Computed values

r2SCAN+rVV10 with HSE06 band edges predicts that InAs(110) (F-43m) with a Cu3TaTe4(110) (P-43m) overlayer has a hole barrier from Cu3TaTe4 into InAs of 0.23 eV and an electron barrier from InAs into Cu3TaTe4 of 1.57 eV. r2SCAN+rVV10 gives AgInSe2(103) (I-42d) with an AgAlSe2(103) (I-42d) overlayer (remark: not checked against measurements) a hole barrier from AgAlSe2 into AgInSe2 of -0.34 eV and an electron barrier from AgInSe2 into AgAlSe2 of 1.08 eV. r2SCAN+rVV10 with HSE06 band edges gives TiS2(0001) (P-3m1) with a RbLaSe2(0001) (R-3m) overlayer a hole barrier from RbLaSe2 into TiS2 of 0.09 eV and an electron barrier from TiS2 into RbLaSe2 of 2.35 eV. r2SCAN+rVV10 with HSE06 band edges gives Ba3Nb2O8(0001) (R-3m) with a HfS2(0001) (P-3m1) overlayer a hole barrier from HfS2 into Ba3Nb2O8 of -0.23 eV and an electron barrier from Ba3Nb2O8 into HfS2 of -4.57 eV. r2SCAN+rVV10 gives F-43m InAs(100) on F-43m CuI(100), fit 2 (remark: not checked against measurements) a hole barrier from InAs into CuI of -0.79 eV and an electron barrier from CuI into InAs of -2.29 eV. r2SCAN+rVV10 with HSE06 band edges gives Ga2O3(0001) (R-3c) with a MoS2(0001) (R3m) overlayer a hole barrier from MoS2 into Ga2O3 of 1.61 eV and an electron barrier from Ga2O3 into MoS2 of -1.62 eV. r2SCAN+rVV10 with dielectric-dependent hybrid r2SCAN band edges gives ZnSiAs2(110) (I-42d) with a CuGaSe2(110) (I-42d) overlayer (remark: not checked against measurements) a hole barrier from CuGaSe2 into ZnSiAs2 of -0.13 eV and an electron barrier from ZnSiAs2 into CuGaSe2 of -0.58 eV. r2SCAN+rVV10 with HSE06 band edges gives SrBi2O4(100) (C2/m) with a SrAs(10-10) (P-62m) overlayer a hole barrier from SrAs into SrBi2O4 of 2.23 eV and an electron barrier from SrBi2O4 into SrAs of -0.73 eV. r2SCAN+rVV10 with HSE06 band edges gives MgAl2O4(110) (Fd-3m) with a SnO2(100) (P42/mnm) overlayer a hole barrier from SnO2 into MgAl2O4 of -0.64 eV and an electron barrier from MgAl2O4 into SnO2 of -5.06 eV. r2SCAN+rVV10 with HSE06 band edges gives CdP2(100) (Pna21) with a ZrSe3(001) (P21/m) overlayer a hole barrier from ZrSe3 into CdP2 of -0.57 eV and an electron barrier from CdP2 into ZrSe3 of -1.74 eV. r2SCAN+rVV10 with dielectric-dependent hybrid r2SCAN band edges gives CuInSe2(110) (I-42d) with a BeTe(110) (F-43m) overlayer a hole barrier from BeTe into CuInSe2 of -0.14 eV. r2SCAN+rVV10 with HSE06 band edges gives Pnma LaLuO3(100) on Pm-3m Ca3PN(110) a hole barrier from LaLuO3 into Ca3PN of -3.61 eV and an electron barrier from Ca3PN into LaLuO3 of 1.33 eV. r2SCAN+rVV10 with HSE06 band edges gives GeSe(100) (Pnma) with a BaAgP(0001) (P63/mmc) overlayer a hole barrier from BaAgP into GeSe of 1.18 eV and an electron barrier from GeSe into BaAgP of 0.59 eV. r2SCAN+rVV10 with dielectric-dependent hybrid r2SCAN band edges predicts that AlInP2(100) (P-4m2) [zincblende (110)] with a SiGe(110) (F-43m) overlayer, lattice match 3 (remark: this method missed its lab check) has a hole barrier from SiGe into AlInP2 of 1.03 eV and an electron barrier from AlInP2 into SiGe of -0.33 eV. r2SCAN+rVV10 with HSE06 band edges gives BeO(11-20) (P63mc) with an YNiSb(100) (F-43m) overlayer a hole barrier from YNiSb into BeO of 5.26 eV and an electron barrier from BeO into YNiSb of -3.94 eV. r2SCAN+rVV10 with HSE06 band edges gives Ga2AsP(100) (P-4m2) [zincblende (110)] with a PrOCl(001) (P4/nmm) overlayer (remark: 4f levels left out) a hole barrier from PrOCl into Ga2AsP of -2.60 eV and an electron barrier from Ga2AsP into PrOCl of 1.53 eV. r2SCAN+rVV10 with HSE06 band edges predicts that Al2O3(01-12) (R-3c) with a ScTaO4(010) (P2/c) overlayer has a hole barrier from ScTaO4 into Al2O3 of -0.47 eV and an electron barrier from Al2O3 into ScTaO4 of -2.88 eV. r2SCAN+rVV10 with HSE06 band edges gives BiFeO3(11-20) (R3c) with a CaF2(110) (Fm-3m) overlayer a hole barrier from CaF2 into BiFeO3 of -3.11 eV and an electron barrier from BiFeO3 into CaF2 of 3.00 eV. r2SCAN+rVV10 with HSE06 band edges predicts that Ba2OTe(001) (P4/nmm) with a Ca4Bi2O(001) (I4/mmm) overlayer has a hole barrier from Ca4Bi2O into Ba2OTe of 2.05 eV and an electron barrier from Ba2OTe into Ca4Bi2O of 0.56 eV. HSE06 predicts that AlInP2(100) (P-4m2) [zincblende (110)] with a CdGeAs2(110) (I-42d) overlayer, lattice match 3 (remark: this method missed its lab check) has a hole barrier from CdGeAs2 into AlInP2 of 0.70 eV and an electron barrier from AlInP2 into CdGeAs2 of -1.03 eV. r2SCAN+rVV10 with HSE06 band edges gives P21/c Ba2TiO4(10-1) on F-43m GaSb(110) a hole barrier from Ba2TiO4 into GaSb of -3.55 eV and an electron barrier from GaSb into Ba2TiO4 of 1.60 eV. r2SCAN+rVV10 with HSE06 band edges gives Sr2NBr(0001) (R-3m) with a LaAlO3(110) (Pm-3m) overlayer a hole barrier from LaAlO3 into Sr2NBr of -2.06 eV and an electron barrier from Sr2NBr into LaAlO3 of -0.07 eV. r2SCAN+rVV10 with HSE06 band edges predicts that NaH(100) (Fm-3m) with an Ag2ZnSnS4(001) (I-42m) overlayer has a hole barrier from Ag2ZnSnS4 into NaH of 0.99 eV and an electron barrier from NaH into Ag2ZnSnS4 of -2.58 eV. r2SCAN+rVV10 with dielectric-dependent hybrid r2SCAN band edges predicts that Ga2AsP(112) (P-4m2) [zincblende (110)] with a ZnGeP2(110) (I-42d) overlayer, lattice match 3 (remark: not checked against measurements) has a hole barrier from ZnGeP2 into Ga2AsP of -0.16 eV and an electron barrier from Ga2AsP into ZnGeP2 of -0.13 eV. HSE06 gives P-4m2 AlGaAs2(001) [zincblende (100)] on I-42d MgGeP2(001) (remark: not checked against measurements) a hole barrier from AlGaAs2 into MgGeP2 of 0.41 eV and an electron barrier from MgGeP2 into AlGaAs2 of 0.10 eV. r2SCAN+rVV10 with HSE06 band edges predicts that ZnSe(100) (F-43m) with a PdS2(001) (Pbca) overlayer has a hole barrier from PdS2 into ZnSe of -0.09 eV and an electron barrier from ZnSe into PdS2 of -1.53 eV. r2SCAN+rVV10 with HSE06 band edges gives CaO(100) (Fm-3m) with a NaInS2(10-14) (R-3m) overlayer a hole barrier from NaInS2 into CaO of 0.38 eV and an electron barrier from CaO into NaInS2 of -2.13 eV. r2SCAN+rVV10 with HSE06 band edges predicts that BN(0001) (P63/mmc) with a Te4O9(0001) (R-3) overlayer has a hole barrier from Te4O9 into BN of -0.58 eV and an electron barrier from BN into Te4O9 of -2.48 eV. r2SCAN+rVV10 with HSE06 band edges predicts that Pnma LaYO3(100) on I-42d CdSnAs2(110) has a hole barrier from LaYO3 into CdSnAs2 of -2.50 eV and an electron barrier from CdSnAs2 into LaYO3 of 3.66 eV. r2SCAN+rVV10 with HSE06 band edges gives CuAlSe2(101) (I-42d) with a CuInSe2(101) (I-42d) overlayer, lattice match 3 (remark: this method missed its lab check) a hole barrier from CuInSe2 into CuAlSe2 of 0.20 eV and an electron barrier from CuAlSe2 into CuInSe2 of -1.36 eV. r2SCAN+rVV10 with HSE06 band edges predicts that GaSb(110) (F-43m) with an Ag2GeS3(110) (Cmc21) overlayer has a hole barrier from Ag2GeS3 into GaSb of -1.06 eV and an electron barrier from GaSb into Ag2GeS3 of -0.05 eV. r2SCAN+rVV10 with HSE06 band edges predicts that CaZn2As2(10-11) (P-3m1) with a Si3N4(10-10) (P31c) overlayer has a hole barrier from Si3N4 into CaZn2As2 of -2.79 eV and an electron barrier from CaZn2As2 into Si3N4 of 2.14 eV.